{"compound": "In5 Ru1 Y1", "space_group": "#123", "method": "r²SCAN", "density [g/cm^3]": 7.908, "mean NN distance [Å]": 2.886, "cell length a [Å]": 4.620, "lattice parameter c [Å]": 7.516, "⟨d⟩ from the Ru site to its 8 NNs [Å]": 2.742}
{"compound": "Mo1 Si3 Ta4", "space_group": "#65", "system": "at 2 GPa", "method": "LAK", "DOS near EF (about ±0.2 eV) [states/eV per atom]": 0.511}